Computed values

r2SCAN ΔSCF on r2SCAN+rVV10 geometries run on clean (001) face of HfO₂ in the monoclinic phase, surface Hf atom (bonded to 6 O, and to O of the adsorbate; 1.1 Å below the adsorbate-free surface's top heavy atom) beside intact adsorbed EtOH, θ = 0.95 nm⁻² (remark: its lab check passed, but had no case like this; the surface is metastable, as it has a lower form; its calibration, in a metal, may not carry over; at best metastable, as a reacted form is lower; less sure for a transition metal in a compound) finished: core-level Hf 4f7/2 binding energy (from the vacuum level of the adsorbate-free surface, calibrated to one measured line) = 22.23 eV